DFT results

CaB2 (P6/mmm) by linear response in r2SCAN -> electron-phonon coupling constant 1.15
monoclinic Ag4 Ni3 O8 (C2/m) by r2SCAN+U+rVV10 -> heat of formation -0.48 eV per atom
monoclinic Be1 O4 V2 (P21/c) by r2SCAN+U -> D_calc 4.40 g/cm3, energy above the convex hull of competing phases 6 meV atom⁻¹
monoclinic Co1 Ge1 Ni1 Sb1 Zr2(100) slab (P21/m) by r²SCAN -> work function Φ 3.12 eV
orthorhombic N6 Nb2 Sc3 Zr1 (Cmcm) by linear response in PBEsol -> electron-phonon coupling constant 0.42
TmAgTe2 (P-421m), carriers: holes by full matrix elements in PBEsol, on HSE06's bands -> hole mobility μh (full matrix elements) 110 cm2/V·s
orthorhombic Ca3 Ge2 O14 Sb1 Te1 Y1 (Pmna), start: r²SCAN, carriers: holes by G₀W₀@r2SCAN, with spin-orbit coupling where it matters, at 300 K -> m*_DOS (holes, G0W0) 3.50 m0
C15 ZrV2(311) slab by GGA-PBEsol -> surface energy per unit area 2.20 J m-2
rhombohedral Al1 Mg2 O6 Ta1 (R3) by HSE -> calculated smallest valence-to-conduction band separation at the same k-point 6.42 eV, calculated fundamental gap including spin–orbit effects 6.05 eV, D_calc 5.84 g/cm3, energy above the convex hull of competing phases 49 meV atom⁻¹
orthorhombic Er2 Hf1 S5 (Pnma) by HSE (remark: 4f levels left out) -> calculated Eg 2.04 eV
tetragonal Er1 Ni1 Si2 Zn1(112) slab (P4/nmm), without spin polarization by r²SCAN -> work function Φ 4.31 eV
orthorhombic B2 Cs1 O6 Ta1 (Pmn21) by r2SCAN, of the electrons alone, at long wavelengths -> optical anisotropy Δn 0.022, optical index n 1.792
tetragonal Al1 Au1 Mg1(111) slab (P4/nmm) by r²SCAN -> surface energy per unit area 0.78 J m-2
Ta4GeSi7 (P3212) by r²SCAN -> bulk modulus B0 192 GPa
SnBrF (Pnma), (001) surface by r²SCAN -> surface energy per unit area 0.06 J m-2
honeycomb Li2IrO3 by r2SCAN+rVV10 -> net magnetization 0.00 μ_B/atom
cubic Co1 Cu1 Ni6 (Fm-3m) by r²SCAN -> mean atomic volume 10.6 A^3/atom
orthorhombic Si1 Tc5 Y1 (Amm2) by r²SCAN -> D_calc 8.55 g/cm3, energy above the convex hull of competing phases 167 meV atom⁻¹, E_coh 5.90 eV per atom, electronic DOS g(EF) 1.14 per eV per atom
orthorhombic ordered HgTa0.5Nb0.5O3 (Ima2) by r²SCAN -> rigidity modulus 32 GPa, Young modulus 88 GPa
orthorhombic CmTiMoO6 (Pna21) by r2SCAN+U -> bulk modulus B0 174 GPa
rhombohedral Cr1 F6 Ga1 (R32) by Boltzmann equation in the hybrid HSE06 -> relative coherence contribution to the lattice thermal conductivity at room temperature (BTE, HSE06) 9.50 %, average phonon linewidth as a percentage of frequency at room temperature from a BTE calculation at the HSE06 level 1.91 %
monoclinic Au1 S1 (P21/c) by HSE -> calculated Eg 1.36 eV
Cs2SrSiS4 (P21/c) by HSE -> calculated Eg 4.56 eV
monoclinic Ca1 Ga2 O4 (P21/c) by r²SCAN -> rigidity modulus 41 GPa, Young modulus 105 GPa